Calculated properties

## Ti$_4$Mo$_2$NiRh (No. 123)
PET-OMat-S (machine-learned potential) results
volume: 14.9 Å³ per atom

## Ba$_2$SrS$_3$ (No. 71), (1 0 0) face, slab thickness = 11.0 Å
DFT-LDA results
electron affinity: 2.43 eV

## Ca$_2$MgRh$_2$ (No. 127), (1 0 0) face, slab thickness = 13.9 Å
r²SCAN results
mean distance to the nearest neighbour: 2.720 Å
distance between the film's outermost nuclei: 13.08 Å
shortest distance between two atoms: 2.518 Å

## La3CSb (P63/mmc), Pb substituting for Sb, 1 in 6
HSE results
substitution energy: 0.88 eV

## Sr$_8$AuP$_5$ (No. 82), neutral phosphorus vacancy (V$_\text{P}$) (site 1 of 2), 28-atom simulation cell
optB88-vdW results
remark: doubtful
net spin moment of the cell: 0.001 μB
largest spin moment on one atom: 0.000 μB

## BaPt (No. 194), substitutional aluminum impurity at the platinum site (Al$_\text{Pt}$), 25% Al doping
GGA-PBEsol results
remark: doubtful
net spin moment of the cell: 0.110 μB
largest spin moment on one atom: 0.007 μB

## Ag2CuSbTe4 (I-42m)
optPBE-vdW results
remark: doubtful: it includes the strain energy of another functional's geometry
formation energy: 0.00 eV per atom

## HfSnZnN (Cmcm)
PET-OMAD-S (machine-learned potential) results
shear modulus (Hill average): 26.09 GPa
Young's modulus (Hill average): 69.36 GPa
highest zone-centre vibration of the computed cell: 560.0 cm⁻¹
Poisson's ratio (Hill average): 0.330
longitudinal speed of sound in a polycrystal: 3.416 km/s
transverse speed of sound in a polycrystal: 1.723 km/s

## In$_6$TeS$_3$Se$_2$ (No. 8)
r²SCAN+D3(BJ) results
mean electron effective mass: 0.15 electron masses

## ordered Cd$_{0.25}$Hg$_{0.75}$S (No. 215)
r²SCAN+D4 results
remark: doubtful: it includes the strain energy of another functional's geometry
formation energy: -0.38 eV per atom

## laitakarite (Bi$_4$Se$_3$) (No. 166), substitutional oxygen impurity at the selenium site (O$_\text{Se}$) (3-fold site), substituted fraction x = 1/12
r²SCAN+D4 results
calculated gap between filled and empty levels: 0.000 eV

## Cs$_2$CaCl$_2$I$_2$ (No. 139)
r²SCAN results
volume: 41.2 Å³ per atom

## TaIr2 (Cmmm)
MACE-MPA-0 (machine-learned potential) results
bulk modulus: 344 GPa

## SnSeTe (No. 12), (1 0 0) face, slab thickness = 11.6 Å
DFT-LDA results
work function: 5.42 eV

## Hg$_3$S$_2$Se (No. 156)
r²SCAN+D4 results
formation energy: -0.25 eV per atom

## CaGe2O5 (Pbam), Fe substituting for Ge (6-fold site), 1 in 8
r²SCAN results
remark: doubtful
calculated gap between filled and empty levels: 0.000 eV

## Ti$_4$WCo$_3$ (No. 123)
GGA-PBEsol results
bulk modulus: 195 GPa

## AgCuIn$_4$ (No. 66), substitutional lithium impurity at the copper site (Li$_\text{Cu}$), substituted fraction x = 1/6
HSE results
density of states within about 0.4 eV of the Fermi level: 0.325 states/eV per atom

## Ca$_3$AuIn$_3$Ge$_2$ (No. 189), (10$\bar{1}$0) face, slab thickness = 6.3 Å
r²SCAN results
density of states within about 0.2 eV of the Fermi level: 0.745 states/eV per atom

## CuNbO3 (P-1), (010) surface, 13.5 Å film
r²SCAN results
surface energy: 0.73 J/m²

## Cu$_3$Sn (No. 194)
optB88-vdW results
density of states within about 0.4 eV of the Fermi level: 0.255 states/eV per atom

## Ba$_2$Cd$_2$As$_3$ (No. 12), neutral arsenic vacancy (V$_\text{As}$) (7-fold site), 42-atom simulation cell
r²SCAN results
remark: doubtful: the moment doesn't fit the electron count, so bands are partly filled on this k-mesh
net spin moment of the cell: 0.500 μB
largest spin moment on one atom: 0.026 μB

## Hf2PtS4Se2 (P3m1)
DD-r²SCANH results
calculated widest gap near the Fermi level: 1.278 eV
calculated gap between filled and empty levels: 1.278 eV

## Ag$_2$Cu$_2$In (No. 166), (10$\bar{1}$1) face, slab thickness = 10.0 Å
r²SCAN+D4 results
density of states within about 0.2 eV of the Fermi level: 0.279 states/eV per atom